DFT results

r2SCAN+rVV10 predicts that Na4AgBr5 (sodium silver bromide) [Immm, #71] has a hole mass (along b) of 0.49 m_e and a hole mass (along a) of 13 m_e.
r2SCAN+U gives FeSn2F11 (iron tin fluoride) [Ibam, #72] a hole mass (along b) of 4.7 m_e, a hole mass (along a) of 12 m_e and a hole mass (along c) of 14 m_e.
r2SCAN+rVV10 gives NaAgCl4 [P21/c] a hole mass (at 13° from c) of 1.7 m_e, a hole mass (at 13° from the normal to the bc plane) of 4.3 m_e and a hole mass (along b) of 6.1 m_e.
r²SCAN gives LaGdZr2O7 (lanthanum gadolinium zirconium oxide) [Imma, #74] a hole mass (along b) of 1.9 m_e, a hole mass (along c) of 2.1 m_e and a hole mass (along a) of 2.1 m_e.
r²SCAN gives Na3Ga(PO4)2 [P-1, #2] a hole mass (at 11° from [101]) of 37 m_e.
r²SCAN gives Ba2InAlO5 [Imma] a hole mass (along a) of 0.40 m_e and a hole mass (along c) of 0.62 m_e.
r²SCAN predicts that Li4Ba3P4 [Immm] has a hole mass (along a) of 0.31 m_e, a hole mass (along b) of 0.42 m_e and a hole mass (along c) of 8.4 m_e.
r²SCAN gives Sc2TiO5 (scandium titanium oxide) [Pnma, #62] a hole mass (along c) of 2.3 m_e, a hole mass (along b) of 4.8 m_e and a hole mass (along a) of 8.7 m_e.
r2SCAN+rVV10 gives V2O5 [P21/c] a hole mass (at 3° from c) of 3.4 m_e, a hole mass (at 3° from the normal to the bc plane) of 9.6 m_e and a hole mass (along b) of 16 m_e.
r2SCAN+rVV10 predicts that Cs2IrBrCl5 [I4mm, #107] has a hole mass (in the ab plane) of 4.2 m_e and a hole mass (along c) of 5.5 m_e.
r2SCAN+U predicts that FrFeMo2O8 (francium iron molybdenum oxide) [P-3, #147] has a hole mass (in the ab plane) of 5.8 m_e.
r²SCAN gives Nd2B8O15 [P2/c] a hole mass (along c) of 1.8 m_e and a hole mass (along b) of 8.2 m_e.
r²SCAN predicts that In2Zr3OF12 [R-3m, #166] has a hole mass (in the ab plane) of 3.2 m_e.
r2SCAN+rVV10 predicts that C15H15NSe2 [P-1, #2] has a hole mass (at 3° from c) of 4.8 m_e.
r2SCAN+U gives NaCeTiO4 (sodium cerium titanium oxide) [P4/nmm, #129] a hole mass (in the ab plane) of 2.7 m_e.
r2SCAN+U+rVV10 predicts that (NH4)2FeF5·H2O [Pbcn, #60] has a hole mass (along c) of 6.0 m_e.
r2SCAN+rVV10 gives C18H10O3S3 [P-1, #2] a hole mass (at 23° from [110]) of 2.7 m_e, a hole mass (at 25° from a) of 4.5 m_e and a hole mass (at 11° from [011]) of 12 m_e.
r2SCAN+rVV10 predicts that RbYCuCl5 (rubidium yttrium copper chloride) [C2/c, #15] has a hole mass (along b) of 6.6 m_e, a hole mass (at 8° from a) of 10 m_e and a hole mass (at 8° from the normal to the ab plane) of 25 m_e.
r2SCAN+rVV10 predicts that K3NdTb2S6 (potassium neodymium terbium sulfide) [C2/m, #12] has a hole mass (along a) of 0.67 m_e, a hole mass (along b) of 0.67 m_e and a hole mass (normal to the ab plane) of 3.5 m_e.
r2SCAN+rVV10 gives strontium hexafluoroaurate (SrAu2F12) [P-4m2, #115] a hole mass (in the ab plane) of 4.3 m_e and a hole mass (along c) of 3.8 m_e.
r2SCAN+rVV10 gives KCuUTe3 (potassium copper uranium telluride) [Cmcm, #63] a hole mass (along c) of 0.98 m_e and a hole mass (along a) of 36 m_e.
r²SCAN predicts that Bi3ZrNbO9 [P21] has a hole mass (along a) of 1.8 m_e and a hole mass (along b) of 3.8 m_e.
r²SCAN gives K2Na2IO6 [C2/m, #12] a hole mass (at 13° from [10−1]) of 13 m_e, a hole mass (along b) of 20 m_e and a hole mass (at 9° from [101]) of 31 m_e.
r²SCAN gives Na2LiInP2 [Ibam] a hole mass (along a) of 0.53 m_e, a hole mass (along c) of 0.62 m_e and a hole mass (along b) of 2.2 m_e.
r2SCAN+rVV10 gives C3H4N2OS [P21/c, #14] a hole mass (at 15° from the normal to the bc plane) of 12 m_e, a hole mass (along b) of 14 m_e and a hole mass (at 15° from c) of 18 m_e.
r2SCAN+rVV10 gives C13H14O2 [P21, #4] a hole mass (along a) of 1.5 m_e, a hole mass (along b) of 12 m_e and a hole mass (normal to the ab plane) of 49 m_e.
r2SCAN+rVV10 predicts that C16H10HgN4S4 [C2, #5] has a hole mass (along b) of 4.8 m_e and a hole mass (at 2° from c) of 15 m_e.
r2SCAN+rVV10 gives CsRb2Sb2Br9 [P-3m1, #164] a hole mass (in the ab plane) of 2.0 m_e and a hole mass (along c) of 0.37 m_e.
r2SCAN+rVV10 predicts that Rb3Rh2Br9 (rubidium rhodium bromide) [P63/mmc, #194] has a hole mass (in the ab plane) of 6.8 m_e and a hole mass (along c) of 6.0 m_e.
r²SCAN gives KB3N2H12 [Cmcm, #63] a hole mass (along a) of 1.2 m_e and a hole mass (along b) of 1.5 m_e.
r2SCAN+U+rVV10 predicts that FeAl2Br8 (iron aluminum bromide) [C2/m, #12] has a hole mass (at 20° from [10−1]) of 3.2 m_e, a hole mass (along b) of 8.7 m_e and a hole mass (at 20° from [101]) of 20 m_e.
r2SCAN+rVV10 gives BaCeAg2Cl8 (barium cerium silver chloride) [P-1, #2] a hole mass (at 24° from [10−1]) of 1.4 m_e, a hole mass (at 17° from b) of 5.2 m_e and a hole mass (at 22° from [1−11]) of 25 m_e.